RPBE//rev-vdW-DF2 gives the elementary step CH₂C(O)CHC(CH)O* + * → CH₂C(O)CHC(C)O* + H* on Rh(100) (remark: not checked against measurements) a reaction energy E_rxn, non-interacting separate adsorbates of -0.20 eV.

HSE06-D3(BJ) on r2SCAN+rVV10 geometries gives a lone H atom on a substrate-free monolayer of hexagonal BN with one vacant B site (position: landing site) a largest antiparallel local magnetic moment (magnitude, within the PAW sphere) of 0.61 μ_B, a maximum local moment magnitude, PAW-sphere integrated of 0.61 μ_B and a calculated band gap at Γ for a periodic sheet of 71 atoms of 2.44 eV.

optB88-vdW//rev-vdW-DF2 predicts that the reaction MoO2(acac)2* → MoO2(CH3C(O)CC(CH3)O)(acac)* + H* on Mo(110) precovered with 4.6 H per nm² (1.75 nm² cell, acac: acetylacetonate) (remark: the same calculation in rev-vdW-DF2 missed its lab check on clean surfaces' barriers) has an energy of the activated complex relative to the reactant in the gas phase of -5.11 eV and a ΔETS relative to the clean surface (gas-phase reference for both) of 0.16 eV.

r2SCAN+rVV10 gives the reaction F(g) → F(surface) on clean Au(100) surface after uptake of 11.9 F atoms/nm² (A = 1.34 nm² per surface cell) (remark: this method missed its lab check; a rebuilt layer, which a real surface needn't reach) a mean energy change of the reaction on going from zero to this coverage of -2.78 eV.

PBEsol gives the band of the C-C stretch of CH bonded to two C (mixed with the Si-C stretch of C bonded to two C and Si; bend of CH bonded to two C; the 3rd highest in wavenumber of 3 such; one mode per cell) at the reacting site after the step O-H* + SiPh(OMe)3 → O-SiPh(OMe)2* + MeOH on surface-hydroxylated α-Al₂O₃(0001) with bridge-bonded OH at an areal density of 15.3 nm⁻² (A_cell = 1.4 nm²) (remark: the product may have lower forms) a bond length averaged over the stretching bonds of 1.402 Å.

a mean-field microkinetic model on optB88-vdW//rev-vdW-DF2 (worse than guessing on published processes) gives thermal atomic layer deposition of W on W(110) from W(C₆H₆)₂ and H₂O, with W(C₆H₆)₂ dosed first (doses: 10 Pa for 2 s then 100 Pa for 10 s, with 5 s purges) (remark: this model missed its lab check; the model has no sink for the precursor's carbon, so any that stays limits growth; saturation is unsure, as dense layers rebuild the surface; no growth of W, with solid WC favoured; that may be false, as this functional puts deposition too far uphill; the lack of growth may be false, as a ligand can't leave in the model) a net growth per cycle (GPC) of W at 100 °C of 0.00 atoms/nm².

r2SCAN predicts that InSb (F-43m) with Se on 6.25% of the Sb sites (9.0×10²⁰ cm⁻³) (periodic array of neutral dopants, at the undoped r2SCAN+rVV10 lattice, no spin-orbit coupling) (remark: not checked against measurements; the Fermi level is uncertain; the doped cell's gap is inverted; the sampled k-points may miss some valleys) has a Fermi level position above the CBM of 1.143 eV.

HSE06 on r2SCAN geometries predicts that Rh interstitial in amorphous SiBCN with an H content of 8% (q = 0, ensemble mean over amorphous models, lowest-energy site in each) (remark: not checked against measurements; the glass is a bond-switching model; the guest binds to a flaw of the glass in some cells; the glass settled further in some cells; charge or spin leaves the guest in some cells) has a solution energy relative to a free Rh atom of -4.28 eV.

HSE06 (partly with r2SCAN force constants) + T-matrix gives a manganese dopant on an indium site (MnIn) in ZnInGaO₄ in R3m, #160 (ordered cell, defect charge +1, 2S = 3) (remark: not checked against measurements; the defect's scattering is probably a little low; a charged defect's resonance can depend on the cell's size; leaves out scattering by the defect's spin or reorientation; the change in the bonds probably reaches beyond the atoms calculated; the real, disordered material conducts heat much less well) a lowest phonon scattering resonance frequency (sharp or broad) from phase-shift analysis of 2.6 THz.

TASK predicts that an oxygen vacancy near the a-SiO₂/β-Ga₂O₃(2̄01) interface (1.2 Å into the β-Ga2O3 from interface 2, at a site bonded to 3 Ga + 1 Si) (remark: one site in one model; not converged with the cell's size; the same calculation in HSE06 missed its lab check) has a U_eff (q = +1) of -0.84 eV.

DD-PBE0 on HSE06 geometries predicts that a carbon–niobium defect pair (CO–NbZr) in baddeleyite (ZrO₂) (charge 0, spin 1/2, on the O site with 4 Zr at a mean 2.21 Å, about C1 symmetry, nucleus: O with 3 Zr at 2.14 to 2.27 Å and 1 Nb at 2.33 Å, 2.63 Å from the atom with the most spin) (remark: this charge is never the stable one) has a ¹⁷O Fermi contact term of -15.4 MHz, an A_dip(¹⁷O) (A∥ = A_iso + 2A_dip) of -4.77 MHz, a CQ(¹⁷O) of -1.54 MHz and a spin density integrated over the atom's Voronoi cell of 0.030 electrons.

ωB97M-V/C-PCM//B3LYP-D4 predicts that the aqueous oxidation of the Si-H bond of an edge Si(OH)-H group on an H-capped ten-atom silicon cage modelling the Si(100) face, by H₂O₂ with HCl (stepwise oxidation mechanism, with 3 additional explicit waters, etchant as a preformed complex at 1 M) (remark: this method missed its lab check) has a largest free energy barrier at 25 °C measured from the reactants or any preceding minimum of 109.4 kJ mol⁻¹ and a log₁₀(k_TST/s⁻¹) per bond (25 °C, [preassociated etchant] = 1 M) of -6.4.

ωB97M-V//ωB97X-D3(BJ) predicts that the gas-phase dissociative electron attachment e⁻ + YCp2(SiH3) → YCp2 + SiH3⁻ (remark: not checked against measurements) has a thermodynamic threshold (T = 0 K) of 1.47 eV.

BEEF-vdW on rev-vdW-DF2 geometries gives an ordered monolayer of the alkyne C12H5F17 (R-C≡CH → RCC* + ½ H2, R = 1H,1H,2H,2H-perfluorodecyl) on bare Ag(111) (remark: this kind of calculation missed its lab check) a packing density with the lowest energy per molecule among 2.32, 2.78 and 3.47 of 3.47 molecules/nm².

rev-vdW-DF2 predicts that the reaction CH2CHCH2* + O* → CH2CCH2* + OH* on Pt(111) (remark: this method missed its lab check) has a reaction barrier referenced to the separately adsorbed reactants of 1.59 eV.

r2SCAN+rVV10 gives a shorted capacitor of tetragonal (P4mm) BaTiO3 (001) on SrO-ended SrRuO3(001) and under TiN(001) (17 cation planes thick, ending in TiO2, cubic perovskite SrRuO3 and rock-salt TiN strained to fit the film, abrupt single-domain model, polarized away from the top interface, reached by spontaneous reversal from the opposite polarity) (remark: not checked against measurements; the top electrode is strained by up to 6.1%; carriers spilled into the film in r2SCAN+rVV10, so barriers and fields reflect a pinned band edge, not the interface) a Pz(E = 0) of the mid-film structure of 35.3 μC cm⁻².

r2SCAN gives an H atom (of a hydroxyl; nearest O at 0.970 and 2.23 Å; its O has Ga at 1.87 Å (which has 5 O), Ga at 2.03 Å (4 O)) at interstitial H (charge -1; as a hydroxyl; nearest metals Ga at 2.4 Å, Ga at 2.6 Å, Ga at 2.7 Å, Zn at 3.0 Å and Ga at 3.2 Å) in amorphous gallium zinc oxide with an atomic Ga:Zn ratio of 5:1 (remark: such values missed their lab check, which had only other elements; a learned potential made the glass; metals trap two of the electrons) a ²H quadrupole coupling constant C_Q of 0.281 MHz and a ηQ of 0.07.

r2SCAN+rVV10//rev-vdW-DF2 predicts that SiHBr₃* dissociation to SiBr₃* + H* over Si-terminated HfSi(210) (lattice constants b < c < a) (remark: not checked against measurements) has a reaction energy E_rxn, non-interacting separate adsorbates of -0.35 eV.

HSE06-D3(BJ)//r2SCAN+rVV10 predicts that the reaction O-H* + InMe3 → O-InMe2* + CH4 (first ligand exchange) on AlN(10-10), with one OH on each top Al and one H on each top N (0.93 nm² cell) (remark: r2SCAN+rVV10 missed its lab check on barriers) has a surface reaction barrier from the adsorbed reactant, E_act of 0.67 eV, an apparent activation energy (TS relative to the separated reactants) of -0.37 eV, a reverse activation barrier measured from the adsorbed final state of 1.61 eV and an energetic span δE, max(Ej − Ei) with state j after state i, desorption included of 0.67 eV.

r2SCAN+rVV10 on r2SCAN geometries predicts that an extra Pb atom in OSG (SiCOH) in which one quarter of the bridges are CH₂ (q = 0, ensemble mean over amorphous models, lowest-energy site in each) (remark: not checked against measurements; the glass is a bond-switching model) has a heat of solution relative to bulk Pb of 1.88 eV and a solution energy relative to a free Pb atom of -1.22 eV.

RPBE//rev-vdW-DF2 gives the reaction Ru(chd)(CO)3* → Ru(chd)(CO)2* + CO* on Al/Ru-terminated RuAl(110) (chd: 1,3-cyclohexadiene) (remark: the barrier may be too low, as DFT didn't follow the whole path) an energy barrier for the surface reaction from the adsorbed initial state of 0.15 eV and an energy of the activated complex relative to the reactant in the gas phase of -1.19 eV.

LAK on r2SCAN geometries gives an O atom (bonded to 1 In and 3 Zn; 3.21 Å from the defect) at an O vacancy holding one H (charge -1; as H on metal; the missing O was bonded to 1 In and 3 Zn; nearest metals Zn at 1.9 Å, Zn at 2.1 Å, Zn at 2.1 Å, In at 2.2 Å and Zn at 3.1 Å) in amorphous indium zinc oxide with an atomic In:Zn ratio of 1:3 (remark: such values missed their lab check; a learned potential made the glass; it may ionize in a larger cell; metals trap two of the electrons, and in HSE06 such forms are almost never as stable as charge +1) a C_Q(¹⁷O) of 2.84 MHz.

HSE06-D3(BJ)//r2SCAN+rVV10 gives the reaction N-H* + SiBr4 → N-SiBr3* + HBr (first ligand exchange) on β-Si₃N₄(0001) with NH₂ at 6.0 × 10¹⁴ cm⁻² and NH at 6.0 × 10¹⁴ cm⁻² (lateral cell size 1.50 nm²) a calculated E_gap (thin slab, incl. surface states, before reaction) of 4.14 eV, a position of the slab's highest filled level on the vacuum scale prior to the reaction step of -4.87 eV, a lowest unoccupied orbital energy of the unreacted slab on the vacuum scale of -0.73 eV, a calculated final-state band gap Eg of the thin slab (with surface states, without any gas-phase product) of 3.99 eV, a post-reaction HOMO level of the slab relative to E_vac (any gaseous by-product removed) of -5.50 eV and a post-reaction slab LUMO (vs. vacuum, any volatile product removed) of -1.51 eV.

r2SCAN predicts that a magnesium–silicon defect pair (MgIn–SiIn) in cubic In₂O₃ (charge 0, C1 symmetry, local vibrational mode: the 2nd highest of 6 found about its light atoms, mainly a stretch of O-Si) (remark: its lab check passed, but had no case like this; the structure may be metastable in r2SCAN; further local modes may be missing) has a ²⁸Si→³⁰Si isotope shift of the harmonic frequency for the defect's Si atom of -4.8 1/cm and a ¹⁶O → ¹⁸O isotope shift of the harmonic frequency for an O atom 1.69 Å from the defect Si atom of -14.1 1/cm.